First-principles data

## gallium copper sulfide GaCuS2 in #166
B1WC results
computed E_gap: 1.60 eV
observed: GaCuS2 (phase not stated): band gap = 2.4 eV (direct)

## indium aluminum phosphide InAl3P4 in #38, +1% isotropic strain within the (100) plane
GGA-PBEsol results
ΔE vs. the undeformed cell: 2.120 meV atom⁻¹
mean in-plane stress σ∥ (positive = tensile): 1.585 GPa

## La4Ge2SSe in #65
HSE results
remark: doubtful: it includes the strain energy of another functional's geometry
ΔE relative to the P2/m configuration: -28.20 meV atom⁻¹

## SnGe3Se3Te in #38, +2% isotropic strain within the (100) plane
r²SCAN0 results
photon energy at which the absorption coefficient reaches 10 μm⁻¹: 1.566 eV
spectral reflectance at 589 nm: 59.97 %
589 nm refractive index: 6.822
extinction coefficient at 589 nm: 2.645
193 nm refractive index: 1.069
extinction coefficient at 193 nm: 2.144

## intermetallic TiNiCo2 in #123, at the lattice parameters of TiRhCo2
SevenNet-l3i5 (machine-learned potential) results
bulk modulus: 130 GPa

## CoAl2TeO8 in #65
SevenNet-l3i5 (machine-learned potential) results
lowest zone-center optical phonon frequency (negative if imaginary): 141.2 cm⁻¹

## SnS2O8 in #12
DD-RSH-CAM results
computed direct gap Eg,dir: 7.446 eV

## Ta3VMoC5 in Cm
PET-OMat-S (machine-learned potential) results
lowest zone-center optical phonon frequency (negative if imaginary): 51.14 cm⁻¹